cubic BaTiO3 (Pm-3m), +0.5% uniaxial strain along [110] by rigid-ion Morse (force field) -> lowest ω_opt(Γ) (< 0 if imaginary) 189.6 cm⁻¹
orthorhombic Ni3Au (Pmmm) by PET-OMat-S (machine-learned potential) -> lowest ω_opt(Γ) (< 0 if imaginary) 108.6 cm⁻¹
rhombohedral PtSiCSn (R3m) by rev-vdW-DF2 -> lowest ω_opt(Γ) (< 0 if imaginary) 88.42 cm⁻¹
trigonal Al6Cu2Ni (P-3m1) by PET-OMat-S (machine-learned potential) -> lowest ω_opt(Γ) (< 0 if imaginary) 85.83 cm⁻¹
tetragonal MoWO6 (P4mm), (001) plane strained biaxially by -2.4%, remaining dimensions unchanged by PET-OMat-S (machine-learned potential) -> lowest ω_opt(Γ) (< 0 if imaginary) -137.9 cm⁻¹
hcp titanium, under +5.4% shear between [0001] and [1-100] by r²SCAN -> lowest ω_opt(Γ) (< 0 if imaginary) 137.7 cm⁻¹
ZrMoO5 (Pm) by PET-MAD-S 1.6 (machine-learned potential) -> lowest ω_opt(Γ) (< 0 if imaginary) -288.8 cm⁻¹
rhombohedral In3Y2N5 (R-3m) by MACE-MPA-0 (machine-learned potential) -> lowest ω_opt(Γ) (< 0 if imaginary) 58.44 cm⁻¹